Computed values

Crystal	Symmetry	Case	Functional	Remark	Highest Γ-point phonon frequency [cm-1]
YAlN2 (yttrium aluminum nitride)	P3m1, trigonal	-1% (10-10) biaxial strain	DFT (r2SCAN)	without LO-TO splitting	736
ZrVNbN3	P3m1	on the lattice of ZrTiNbN3	hybrid DFT (HSE06)	without LO-TO splitting	534
Pb4SnS3Se2	Imm2, orthorhombic	-1% (100) biaxial strain	SevenNet-l3i5 (machine-learned potential)	without LO-TO splitting	207
TlCoCl3 (thallium cobalt chloride)	P63/mmc, hexagonal	-	DFT-PBEsol	without LO-TO splitting	275
n = 3 Ruddlesden–Popper Sr4Ti3O10	-	+0.5% (001) biaxial strain	r²SCAN+D3(BJ)	without LO-TO splitting	754
Mg2BiN (magnesium bismuth nitride)	R-3m, rhombohedral	-	DFT (r2SCAN)	without LO-TO splitting	457
Ce2O2Te	P-3m1, trigonal	-	DFT-PBEsol	without LO-TO splitting	351
Cd4HgSSe4	R3m, rhombohedral	-	DFT-PBEsol	without LO-TO splitting	270
Nb3Se (niobium selenide)	Pm-3n, cubic	-	DFT (LDA)	without LO-TO splitting	297
Ag3VSSe3	R3m, rhombohedral	-	DFT (r2SCAN)	without LO-TO splitting	397
HgMg3S2Se2	Pmm2, orthorhombic	-	PET-OMat-S (machine-learned potential)	without LO-TO splitting	350
B19 TiAu	Pmma	+1.5% biaxial strain in the (001) plane	hybrid DFT (HSE06)	without LO-TO splitting	222
intermetallic Nb4WMo	P-3m1, trigonal	-	DFT-PBEsol	without LO-TO splitting	252
H4PbNCl3	R3, rhombohedral	at 12 GPa	DFT-PBEsol	without LO-TO splitting	3136
orthorhombic ZnSiN2	-	-0.5% (001) biaxial strain	r²SCAN+D3(BJ)	without LO-TO splitting	961
GaAl2BN4	Pm, monoclinic	-	DFT (r2SCAN)	without LO-TO splitting	903